Computed values

At the r²SCAN and HSE06 level, Sr2Cu(AsO4)2 (C2/m) shows a strongest infrared line of 747 cm-1, a strongest infrared line's intensity of 1396 km/mol, a total infrared intensity of 5733 km/mol and a highest polar longitudinal frequency of 924 cm-1. At the DFT-r2SCAN level, Sr2VN3 (#15) shows a strongest infrared line of 714 cm-1, a strongest infrared line's intensity of 2050 km/mol, a total infrared intensity of 8545 km/mol and a highest polar longitudinal frequency of 964 cm-1. According to DFT-r2SCAN, Lu2ZrO5 (#63) has a strongest infrared line of 407 cm-1, a strongest infrared line's intensity of 2135 km/mol, a total infrared intensity of 7404 km/mol and a highest polar longitudinal frequency of 775 cm-1. According to r²SCAN+rVV10 and r²SCAN, C6H12FeN8O8 (#2) has a strongest infrared line of 2952 cm-1, a strongest infrared line's intensity of 5591 km/mol, a total infrared intensity of 23937 km/mol and a highest polar longitudinal frequency of 3645 cm-1. At the DFT-r2SCAN level, KNaSmTaO5 (#129) shows a strongest infrared line of 338 cm-1, a strongest infrared line's intensity of 1978 km/mol, a total infrared intensity of 5388 km/mol and a highest polar longitudinal frequency of 846 cm-1. At the DFT-r2SCAN level, Na2HPO4·H2O (P-1) shows a strongest infrared line of 3052 cm-1, a strongest infrared line's intensity of 2281 km/mol, a total infrared intensity of 8320 km/mol and a highest polar longitudinal frequency of 3518 cm-1. At the r²SCAN+U and HSE06 level, Mg2FeTeO6 (#1) shows a strongest infrared line of 505 cm-1, a strongest infrared line's intensity of 760 km/mol, a total infrared intensity of 6303 km/mol and a highest polar longitudinal frequency of 752 cm-1. According to DFT-r2SCAN, forsterite (magnesium orthosilicate) (#62) has a strongest infrared line of 876 cm-1, a strongest infrared line's intensity of 668 km/mol, a total infrared intensity of 4212 km/mol and a highest polar longitudinal frequency of 1076 cm-1. According to DFT-r2SCAN, lead sesquioxide (Pb2O3) (#14) has a strongest infrared line of 192 cm-1, a strongest infrared line's intensity of 594 km/mol, a total infrared intensity of 4382 km/mol and a highest polar longitudinal frequency of 541 cm-1. According to r²SCAN+U and HSE06, BaCrF5 (P212121) has a strongest infrared line of 531 cm-1, a strongest infrared line's intensity of 406 km/mol, a total infrared intensity of 1860 km/mol and a highest polar longitudinal frequency of 637 cm-1. According to r²SCAN+U and HSE06, tokyoite (Ba2MnV2O8(OH)) has a strongest infrared line of 3024 cm-1, a strongest infrared line's intensity of 3898 km/mol, a total infrared intensity of 14892 km/mol and a highest polar longitudinal frequency of 3067 cm-1. At the DFT-r2SCAN level, LiLa(CN2)2 (#11) shows a strongest infrared line of 2054 cm-1, a strongest infrared line's intensity of 5008 km/mol, a total infrared intensity of 9068 km/mol and a highest polar longitudinal frequency of 2201 cm-1. At the r²SCAN+U and PBEsol+U level, Fe2O(PO4) (#15) shows a strongest infrared line of 1046 cm-1, a strongest infrared line's intensity of 1398 km/mol, a total infrared intensity of 8679 km/mol and a highest polar longitudinal frequency of 1095 cm-1. According to DFT-r2SCAN, RbNbB2O6 (#31) has a strongest infrared line of 1323 cm-1, a strongest infrared line's intensity of 3905 km/mol, a total infrared intensity of 14113 km/mol and a highest polar longitudinal frequency of 1529 cm-1. At the r²SCAN+U and HSE06 level, Ag2CoAlF7 (#2) shows a strongest infrared line of 599 cm-1, a strongest infrared line's intensity of 449 km/mol, a total infrared intensity of 2856 km/mol and a highest polar longitudinal frequency of 681 cm-1. According to PBEsol+U, zircon-type EuCrO4 has a strongest infrared line of 886 cm-1, a strongest infrared line's intensity of 1805 km/mol, a total infrared intensity of 3406 km/mol and a highest polar longitudinal frequency of 985 cm-1. At the PBEsol+U level, SrIrO4 (#15) shows a strongest infrared line of 545 cm-1, a strongest infrared line's intensity of 1340 km/mol, a total infrared intensity of 4249 km/mol and a highest polar longitudinal frequency of 731 cm-1. At the r²SCAN+rVV10 and r²SCAN level, KSnSb (P63mc) shows a strongest infrared line of 122 cm-1, a strongest infrared line's intensity of 83.2 km/mol, a total infrared intensity of 195 km/mol and a highest polar longitudinal frequency of 178 cm-1. At the r²SCAN+rVV10 and r²SCAN level, NH4VO3 (#57) shows a strongest infrared line of 696 cm-1, a strongest infrared line's intensity of 1741 km/mol, a total infrared intensity of 9191 km/mol and a highest polar longitudinal frequency of 3428 cm-1. At the r²SCAN+rVV10 and r²SCAN level, Ge3TeSe2 (#156) shows a strongest infrared line of 99 cm-1, a strongest infrared line's intensity of 3670 km/mol, a total infrared intensity of 4364 km/mol and a highest polar longitudinal frequency of 204 cm-1. According to DFT-r2SCAN, BaAgB3S6 (Cc) has a strongest infrared line of 873 cm-1, a strongest infrared line's intensity of 1117 km/mol, a total infrared intensity of 4634 km/mol and a highest polar longitudinal frequency of 952 cm-1. According to DFT-r2SCAN, CsHIF7 (#2) has a strongest infrared line of 2561 cm-1, a strongest infrared line's intensity of 3867 km/mol, a total infrared intensity of 6278 km/mol and a highest polar longitudinal frequency of 2662 cm-1. At the DFT-r2SCAN level, CsPrMo2O8 (#49) shows a strongest infrared line of 770 cm-1, a strongest infrared line's intensity of 2362 km/mol, a total infrared intensity of 8419 km/mol and a highest polar longitudinal frequency of 966 cm-1. At the DFT-r2SCAN level, Mg2Ta2O7 (#2) shows a strongest infrared line of 595 cm-1, a strongest infrared line's intensity of 2358 km/mol, a total infrared intensity of 11673 km/mol and a highest polar longitudinal frequency of 950 cm-1.